Computed values

| crystal | case | method | remark | result |
|---|---|---|---|---|
| Cu on Ta's site in amorphous Ta50C25N25 | mean over sites | PBEsol on r2SCAN geometries | not checked against measurements; a learned potential made the glass; only 2 sites gave a value; sites were chosen for an easy hop of the host's atom | migration barrier into a neighboring Ta vacancy 0.40 eV |
| Ga on Ta's site in amorphous TaN | mean over sites | PBEsol on r2SCAN geometries | not checked against measurements; a learned potential made the glass; other atoms move most in some hops; only 2 sites gave a value; sites were chosen for an easy hop of the host's atom | migration barrier into a neighboring Ta vacancy 0.32 eV |
| W atom occupying an Ta site in amorphous Ta50Si20N30 | avg. over sites | RPBE on r2SCAN geometries | not checked against measurements; a learned potential made the glass; the electronic state varies in some hops; sites were chosen for an easy hop of the host's atom | migration barrier into a neighboring Ta vacancy 1.78 eV; difference in vacancy-mediated diffusion activation energy from Ta self-diffusion, taken as barrier difference less vacancy binding energy 0.04 eV |
| Pd on Ta's site in amorphous Ta4N5 | mean over sites | PBEsol on r2SCAN geometries | not checked against measurements; a learned potential made the glass; sites were chosen for an easy hop of the host's atom | migration barrier into a neighboring Ta vacancy 0.82 eV |
| Si atom occupying an Ta site in amorphous TaC | avg. over sites | RPBE on r2SCAN geometries | not checked against measurements; a learned potential made the glass; only 2 sites gave a value; sites were chosen for an easy hop of the host's atom | migration barrier into a neighboring Ta vacancy 0.50 eV |
| Zr atom occupying an Ta site in amorphous TaN | avg. over sites | RPBE on r2SCAN geometries | not checked against measurements; a learned potential made the glass; some hops don't start from their lowest state; sites were chosen for an easy hop of the host's atom | migration barrier into a neighboring Ta vacancy 0.98 eV |
| Cu atom occupying an Ta site in amorphous Ta50N32O18 | avg. over sites | DFT (r2SCAN) | not checked against measurements; a learned potential made the glass; only 2 sites gave a value; sites were chosen for an easy hop of the host's atom | migration barrier into a neighboring Ta vacancy 0.89 eV; difference in vacancy-mediated diffusion activation energy from Ta self-diffusion, taken as barrier difference less vacancy binding energy -0.96 eV |
| Sn atom occupying an Ta site in amorphous Ta36Si14N50 | avg. over sites | RPBE on r2SCAN geometries | not checked against measurements; a learned potential made the glass; some hops don't start from their lowest state; some hops end in hardly any well; the glass settled further at some sites; only 1 site gave a value; sites were chosen for an easy hop of the host's atom | migration barrier into a neighboring Ta vacancy 0.40 eV; difference in vacancy-mediated diffusion activation energy from Ta self-diffusion, taken as barrier difference less vacancy binding energy -1.49 eV |
| Li atom occupying an Ta site in amorphous Ta4N5 | avg. over sites | RPBE on r2SCAN geometries | not checked against measurements; a learned potential made the glass; only 1 site gave a value; sites were chosen for an easy hop of the host's atom | migration barrier into a neighboring Ta vacancy 0.28 eV; difference in vacancy-mediated diffusion activation energy from Ta self-diffusion, taken as barrier difference less vacancy binding energy -0.43 eV |
| Na atom occupying an Ta site in amorphous Ta50Si20N30 | avg. over sites | DFT (r2SCAN) | not checked against measurements; a learned potential made the glass; only 2 sites gave a value; sites were chosen for an easy hop of the host's atom | migration barrier into a neighboring Ta vacancy 0.42 eV; difference in vacancy-mediated diffusion activation energy from Ta self-diffusion, taken as barrier difference less vacancy binding energy -1.73 eV |
| Al on Ta's site in amorphous TaC | mean over sites | PBEsol on r2SCAN geometries | not checked against measurements; a learned potential made the glass; some hops don't start from their lowest state; some hops end in hardly any well; sites were chosen for an easy hop of the host's atom | migration barrier into a neighboring Ta vacancy 0.18 eV |
| Mg atom occupying an Ta site in amorphous Ta50N32O18 | avg. over sites | RPBE on r2SCAN geometries | not checked against measurements; a learned potential made the glass; other atoms move most in some hops; sites were chosen for an easy hop of the host's atom | migration barrier into a neighboring Ta vacancy 0.34 eV; difference in vacancy-mediated diffusion activation energy from Ta self-diffusion, taken as barrier difference less vacancy binding energy -1.33 eV |
| La atom occupying an Ta site in amorphous Ta4N5 | avg. over sites | DFT (r2SCAN) | not checked against measurements; a learned potential made the glass; sites were chosen for an easy hop of the host's atom | migration barrier into a neighboring Ta vacancy 1.19 eV |